Computed values

initially bare GaAs(110), after adsorbing 8.9 HBr per nm², 1.35 nm² cell; RPBE//r2SCAN+rVV10 (remark: a rebuilt layer, which a real surface needn't reach; r2SCAN+rVV10 missed its lab check on level shifts); E_vac(modified) − E_vac(unmodified), each relative to the potential deep in the slab: 0.32 eV
FeCl2(10-14), reaction Fe* + 2 Cl* + Hhfac(g) → Fe vacancy + FeCl(hfac)(g) + HCl(g) at a top Fe atom (originally bonded to 5 Cl), 1.50 nm² cell; RPBE//r2SCAN+rVV10 (remark: r2SCAN+rVV10 missed its lab check on which materials etch; includes a rearrangement of the surface; its electronic state is in doubt; the vacancy's form may be peculiar to r2SCAN+rVV10); overall reaction energy, normalized per atom removed: 0.01 eV
HfZrO4 (Pc), N on O's site next to Ta on Hf's site, polar orthorhombic phase, Hf and Zr in alternate (001) planes, charge -2, at a 4-fold site of O, C1 symmetry; RPBE at r2SCAN's lattice; nitrogen–tantalum bond distance in the defect center: 1.993 Å
Ru(0001), with a quarter layer of O in hcp hollows (2×2), surface Ru atom (bonded to 9 Ru, and to 2 C of the adsorbate; 1.0 Å below the adsorbate-free surface's top heavy atom) beside intact adsorbed Pt(MeCp)Me3, coverage 0.99 per nm²; PBEsol ΔSCF on r2SCAN+rVV10 geometries (remark: its lab check passed, but had no case like this; partly dissociated, with a bond stretched by over 18%); EB(Ru 3d5/2) (EF = 0, calibrated to one experimental line): 279.64 eV; Ru 3d5/2 binding energy shift relative to the substrate peak: -0.35 eV